Mg3Zn8Ga (Cm) | PBEsol | lattice constant a 8.897 Å | lattice constant b 5.137 Å | lattice constant c 8.875 Å
R-phase BFO, Sr(Bi) defect, site fraction 1/8 | r²SCAN+rVV10 (remark: doubtful: it includes the strain energy of another functional's geometry) | substitution energy -3.5 eV
Ba1 O3 Sn2 (C2/c, #15) | r²SCAN+D3(BJ) | volume 21 Å³/atom
Ca2NbN3 (C2/c), (001) surface, 10.5 Å film | r2SCAN | ionization energy 3.7 eV
La6 P2 Se3 Sn1 (P-1, #2), Cl(Se) defect (site 1 of 2), site fraction 1/9 | HSE06 | density of states within about 0.4 eV of the Fermi level 0.311 states/eV per atom
Ge1 I2 Sr4 Te1 (P2/m, #10), V(I)[0] defect (site 1 of 2), 32-atom supercell | HSE06 | computed widest gap near the Fermi level 0.373 eV | computed gap between filled and empty levels 0.373 eV | net spin moment of the cell 1 μB | largest spin moment on one atom 0.012 μB
Ca₂Sb₂O₇ (calcium pyroantimonate) (Fd-3m, #227), Bi(Sb) defect, site fraction 1/8 | optB88-vdW (remark: doubtful: it includes the strain energy of another functional's geometry) | substitution energy 2.6 eV
S4 Sn1 V1 (P2₁/c, #14) | PBEsol | lattice constant a 5.856 Å | lattice constant b 6.183 Å | lattice constant c 6.211 Å | density 4.405 g/cm³ | mean distance to the nearest neighbour 2.327 Å | β of the conventional cell 92.86 °
Ag1 O2 Sr1 (C2/m, #12) | r2SCAN | volume 15 Å³/atom
paraelectric antimony sulfide iodide (Pnma, #62), Sbᵢ[0] defect, 24-atom supercell | r²SCAN+D3(BJ) | largest shift of a host atom 1.693 Å
F1 Mn1 S5 (P1, #1), two-dimensional crystal, 1L | r²SCAN+rVV10 (remark: doubtful: the cells may differ in a second way, such as a distortion that only some of them made, so their differences needn't come from the stated change) | cleavage energy 0.4 J/m2
pinchite (Hg₅O₄Cl₂), V(Hg)[0] defect (site 1 of 3), 44-atom supercell | r2SCAN | mean outward shift of the defect site's first shell of neighbours 0.158 Å | largest shift of a host atom 0.219 Å